First-principles data

Compound  Symmetry  Method  Result  lab value
hexagonal barium zirconium selenide  P6_3/mmc, no. 194  r2SCAN+D3  crystallographic density D_x 5.46 g/cm3; energy relative to competing phases 77 meV atom⁻¹; DOS at E_F 0.04 per eV per atom  -
LiSbSe2  R-3m, no. 166  r2SCAN+rVV10  crystallographic density D_x 5.22 g/cm3; energy relative to competing phases 12 meV atom⁻¹; E_coh per atom 3.16 eV/atom  -
CoBe3  Fm-3m  DFT-r2SCAN  crystallographic density D_x 4.35 g/cm3; energy relative to competing phases 86 meV atom⁻¹; E_coh per atom 4.17 eV/atom; DOS at E_F 0.41 per eV per atom  -
cubic FeBaO3  Pm-3m, no. 221  DFT-r2SCAN  crystallographic density D_x 6.55 g/cm3; energy relative to competing phases 67 meV atom⁻¹; E_coh per atom 5.24 eV/atom; DOS at E_F 0.11 per eV per atom  FeBaO3 (perovskite type): density 6.303 g/cm³ (X-ray cell volume)
ReGa2Ge  P42nm  DFT-PBE  crystallographic density D_x 8.84 g/cm3; energy relative to competing phases -15 meV atom⁻¹; E_coh per atom 4.29 eV/atom; DOS at E_F 0.01 per eV per atom  -
V2Rb3Br9  P6_3/mmc, no. 194  r2SCAN+U+rVV10  crystallographic density D_x 4.15 g/cm3; energy relative to competing phases -34 meV atom⁻¹  -
BiCuF6  P-1  DFT-r2SCAN  crystallographic density D_x 6.48 g/cm3; E_coh per atom 3.52 eV/atom  -
CsMn4As3  P4/mmm  DFT-r2SCAN  crystallographic density D_x 5.04 g/cm3; E_coh per atom 3.36 eV/atom  -
Li3NiF5  R3m  r2SCAN+U  crystallographic density D_x 3.23 g/cm3; energy relative to competing phases 74 meV atom⁻¹  -
V2SiO4  P-3m1, no. 164  DFT-r2SCAN  crystallographic density D_x 4.25 g/cm3; energy relative to competing phases 85 meV atom⁻¹; E_coh per atom 6.16 eV/atom  -
copper(I) hexafluoroarsenate (CuAsF6)  R-3m, no. 166  DFT-r2SCAN  crystallographic density D_x 4.06 g/cm3; energy relative to competing phases 182 meV atom⁻¹; E_coh per atom 3.43 eV/atom  -
Ni2CuF6  P4_2/mnm, no. 136  DFT-r2SCAN  crystallographic density D_x 4.93 g/cm3; energy relative to competing phases 17 meV atom⁻¹; E_coh per atom 4.15 eV/atom  -